First-principles data

r²SCAN predicts that orthorhombic MgRuAs in Pnma has a plasma frequency of 3.36 eV, a rms Fermi velocity of 3.99 ×10⁵ m/s, a resistivity times mean free path of 18.5 ×10⁻¹⁶ Ω m², a lowest plasma frequency of 2.67 eV, a highest plasma frequency of 4.42 eV and a resistivity times mean free path along best axis of 10.8 ×10⁻¹⁶ Ω m².
r²SCAN predicts that tetragonal Pt3Al in I4/mcm has a plasma frequency of 4.38 eV, a rms Fermi velocity of 4.76 ×10⁵ m/s, a resistivity times mean free path of 12.8 ×10⁻¹⁶ Ω m², a lowest plasma frequency of 3.98 eV, a highest plasma frequency of 4.56 eV and a resistivity times mean free path along best axis of 11.8 ×10⁻¹⁶ Ω m².
r²SCAN gives YRhPt2Ge2 in P-3m1 a plasma frequency of 5.23 eV, a rms Fermi velocity of 6.73 ×10⁵ m/s, a resistivity times mean free path of 13.2 ×10⁻¹⁶ Ω m², a lowest plasma frequency of 2.96 eV, a highest plasma frequency of 6.06 eV and a resistivity times mean free path along best axis of 10.3 ×10⁻¹⁶ Ω m².
r²SCAN gives Hf2Zn2Al in Cmmm a plasma frequency of 3.56 eV, a rms Fermi velocity of 4.30 ×10⁵ m/s, a resistivity times mean free path of 18.0 ×10⁻¹⁶ Ω m², a lowest plasma frequency of 2.90 eV, a highest plasma frequency of 4.44 eV and a resistivity times mean free path along best axis of 11.9 ×10⁻¹⁶ Ω m².
r²SCAN predicts that orthorhombic Ti3TaMo8 in Immm has a plasma frequency of 5.73 eV, a rms Fermi velocity of 5.63 ×10⁵ m/s, a resistivity times mean free path of 8.98 ×10⁻¹⁶ Ω m², a lowest plasma frequency of 4.35 eV, a highest plasma frequency of 6.53 eV and a resistivity times mean free path along best axis of 7.03 ×10⁻¹⁶ Ω m².
r²SCAN gives tetragonal Ni2Rh4Sn2B in I4/mmm a plasma frequency of 2.54 eV, a rms Fermi velocity of 2.49 ×10⁵ m/s, a resistivity times mean free path of 21.0 ×10⁻¹⁶ Ω m², a lowest plasma frequency of 2.32 eV, a highest plasma frequency of 2.64 eV and a resistivity times mean free path along best axis of 19.9 ×10⁻¹⁶ Ω m².
r²SCAN predicts that orthorhombic Mg5Au in Cmmm has a plasma frequency of 6.94 eV, a rms Fermi velocity of 11.2 ×10⁵ m/s, a resistivity times mean free path of 11.8 ×10⁻¹⁶ Ω m², a lowest plasma frequency of 6.48 eV, a highest plasma frequency of 7.20 eV and a resistivity times mean free path along best axis of 11.0 ×10⁻¹⁶ Ω m².
r²SCAN gives orthorhombic Mg2Au9Zn3 in C222 a plasma frequency of 6.19 eV, a rms Fermi velocity of 9.54 ×10⁵ m/s, a resistivity times mean free path of 13.0 ×10⁻¹⁶ Ω m², a lowest plasma frequency of 5.76 eV, a highest plasma frequency of 6.55 eV and a resistivity times mean free path along best axis of 11.4 ×10⁻¹⁶ Ω m².